Task: estimate the r²SCAN result for an In atom (neighbours O at 2.08, 2.08, 2.12, 2.18 and 2.18 Å; nearest metal In at 3.24 Å; 2.55 Å from the defect) at interstitial H (charge +1; as a hydroxyl; nearest metals In at 2.5 Å, In at 2.6 Å, In at 2.7 Å, In at 2.8 Å and In at 3.0 Å) in In<sub>2</sub>O<sub>3</sub> in the amorphous state (remark: not checked against measurements; a learned potential made the glass; without the cell's charged background, about 0.2 eV higher per unit of positive charge; with the core hole its sign may differ).
Answer: initial-state In 1s core-level shift (CLS) from the mean In binding energy in the defect-free film 0.25 eV and In 1s BE shift (initial state only, same atom, defective minus pristine) 0.23 eV

Q: What does PBEsol on HSE06 geometries give for the point defect Cu<sub>Ge</sub> in rutile germanium dioxide (charge -2, spin 1/2, about C2h symmetry, nucleus: O with 3 Ge at 1.87 to 1.90 Å, 4.44 Å from the atom with the most spin, mean of 4 alike)?
A: The isotropic hyperfine parameter a for ¹⁷O is 0.04 MHz, the anisotropic ¹⁷O hyperfine coupling constant b (A∥ = a + 2b) is -1.04 MHz, the ¹⁷O quadrupolar coupling constant C<sub>Q</sub> is 7.93 MHz and the net unpaired spin inside the atomic Voronoi polyhedron is 0.005 electrons.

Q: What does HSE06 give for the point defect Au<sub>i</sub> in 4H-silicon carbide (4H polytype, charge +2, spin 1/2, about Cs symmetry, nucleus: C with 3 Si at 1.82 to 1.83 Å and 1 Au at 2.04 Å, 3.63 Å from the atom with the most spin)?
A: The ¹³C hyperfine A-tensor eigenvalue closest to zero is -5.22 MHz, the intermediate-magnitude principal value of the ¹³C hyperfine tensor is -5.65 MHz, the A(¹³C) principal value (largest in magnitude) is 22.0 MHz and the core spin-polarisation contribution to the ¹³C Fermi contact term is -10.1 MHz.

Task: estimate the LAK on r²SCAN geometries result for the F-43m AlAs host with carbon incorporated at 1.56% of the aluminum lattice positions (3.4×10²⁰ cm⁻³) (periodic array of neutral dopants, at the undoped r2SCAN lattice, no spin-orbit coupling) (remark: not checked against measurements; other states lie between the host-like edges).
Answer: calculated bandgap from the top of the filled bands to the bottom of the empty bands in the doped cell, on the sampled k-mesh 0.023 eV

Task: estimate the ωB97M-V/SMD//B3LYP-D4 with no outer waters result for [Cu(C<sub>2</sub>H<sub>2</sub>N<sub>3</sub>)(C<sub>2</sub>H<sub>3</sub>N<sub>3</sub>)(H<sub>2</sub>O)<sub>3</sub>]⁺(aq) (square pyramidal, doublet, ligand bound by 2 ring N, protonated at ring N; ligand, in any protonation state: 1,2,4-triazole).
Answer: intrinsic atomic orbital (IAO) charge of the Cu atom 1.39 e, Σq_IAO over the C<sub>2</sub>H<sub>2</sub>N<sub>3</sub> ligand -0.71 e, Σq_IAO over the C<sub>2</sub>H<sub>3</sub>N<sub>3</sub> ligand 0.15 e, average IAO charge per water ligand 0.05 e, IAO partial charge of the most positively charged hydrogen atom 0.440 e and net spin population (α − β) on Cu 0.72

Task: estimate the r²SCAN result for fcc Ag Σ11 (113)[1-10] symmetric tilt grain boundary containing C solute (one solute atom per 0.70 nm²) (remark: only its sign was checked against measurements).
Answer: Rice-Wang change in work of separation per solute atom, solute at its most stable site on either fracture surface (negative if embrittling) 0.00 eV and change in work of separation per area, solute in the most favourable surface site on either side of the fracture 0.00 J/m²

Task: estimate the HSE06 on r²SCAN geometries result for an O atom (bonded to 2 In and 2 Zn; 3.87 Å from the defect) at an O vacancy holding one H (charge +1; as H on metal; the missing O was bonded to 3 In and 2 Zn; nearest metals Zn at 1.9 Å, In at 2.1 Å, In at 2.5 Å, In at 2.7 Å and Zn at 2.7 Å) in amorphous In-Zn oxide (In:Zn = 1:2) (remark: such values missed their lab check; a learned potential made the glass).
Answer: ¹⁷O C_Q 4.63 MHz

Task: estimate the PBEsol (partly with r²SCAN force constants) + T-matrix and Boltzmann transport result for the point defect H<sub>i</sub> in aluminum antimonide (charge +1, no free-carrier scattering, 1e20 defects/cm³) (remark: the same calculation in r2SCAN missed its lab check on dopants that give free carriers; the defect's scattering is probably a little low; rough, as an atom is too loosely held to be harmonic).
Answer: 200 K lattice thermal conductivity 33.8 W m-1 K-1, 400 K lattice thermal conductivity 18.4 W m-1 K-1 and 600 K lattice thermal conductivity 12.5 W m-1 K-1